Q: What does PET-OMat-S (machine-learned potential) give for Y3ScC2Te2 (P3m1)?
A: The stiffness matrix element C44 is 64.88 GPa, the Poisson's ratio (Hill) is 0.227, the v_L (polycrystal) is 5.393 km/s, the speed of sound (shear waves, polycrystal) is 3.204 km/s and the Debye temperature derived from elastic moduli is 380.7 K.

Task: estimate the PET-OMat-S (machine-learned potential) result for SrMoF6 (P312) (+1.6% biaxial strain in the (11-20) plane, other dimensions held).
Answer: lowest optical phonon frequency at Γ (imaginary shown as negative) 55.23 cm⁻¹

Task: estimate the r²SCAN result for YNi2Zn (P63/mmc).
Answer: volume 16 Å³ per atom

Task: estimate the SevenNet-l3i5 (machine-learned potential) result for MgCdZn2S4 (R3m).
Answer: stiffness matrix element C44 18.00 GPa, Poisson's ratio (Hill) 0.345, v_L (polycrystal) 4.939 km/s, speed of sound (shear waves, polycrystal) 2.401 km/s and Debye temperature derived from elastic moduli 285.0 K

Task: estimate the PBEsol result for HfCu4Al3 (P4/mmm).
Answer: average DOS within approximately ±0.2 eV of the Fermi level 0.291 states/eV per atom, G_Hill 63.03 GPa, modulus of elasticity (Hill average) 163.8 GPa, stiffness matrix element C11 241.4 GPa, stiffness matrix element C12 66.13 GPa and stiffness matrix element C13 105.0 GPa

Task: estimate the WC result for Sc2RuCo (Fm-3m).
Answer: ΔH_f -0.5 eV per atom

Q: What does r²SCAN give for tetragonal GeP (I4mm)?
A: The bulk resistivity at room temperature is 6 micro-ohm cm.

Task: estimate the PBEsol+DMFT result for Mn2RuC6N6 (P-31m) (remark: not the ground state).
Answer: maximum PM-phase persistent d-shell moment 4.771 Bohr magnetons and maximum equal-time d-shell moment 4.796 Bohr magnetons

Q: What does PET-OMAD-S (machine-learned potential) give for Mo2WAl (P4/mmm)?
A: The G_Hill is 69.43 GPa, the modulus of elasticity (Hill average) is 188.4 GPa, the stiffness matrix element C11 is 292.0 GPa, the stiffness matrix element C12 is 194.2 GPa, the stiffness matrix element C13 is 191.7 GPa and the stiffness matrix element C33 is 246.4 GPa.

Task: estimate the PBEsol result for Ti2Au2NiCuZn2 (P-4m2).
Answer: ΔH_f -0.3 eV per atom

Task: estimate the r²SCAN result for ZnSe (P63mc) (on the lattice of ZnS).
Answer: mean NN distance 2.333 Å and ⟨d_NN⟩ (Se site, 4-fold coordination) 2.334 Å

Q: What does SevenNet-0 (machine-learned potential) give for Nb2Co3NiSi4 (C222)?
A: The speed of sound (shear waves, polycrystal) is 2.258 km/s and the Debye temperature derived from elastic moduli is 324.3 K.

Q: What does PET-OMAD-S (machine-learned potential) give for Y2SiS (P4/mmm)?
A: The volume is 22 Å³ per atom.

Task: estimate the r2SCAN+SOC result for In2Al5As4Bi3 (R3m) (+1.6% uniaxial strain along [1-100]).
Answer: volume 28 Å³ per atom

Q: What does PET-OMat-S (machine-learned potential) give for Cu4SnPbS6 (Cm)?
A: The bulk modulus K is 61 GPa.

Q: What does PET-OMat-S (machine-learned potential) give for Ca2Ag3 (Immm)?
A: The lowest optical phonon frequency at Γ (imaginary shown as negative) is 53.43 cm⁻¹.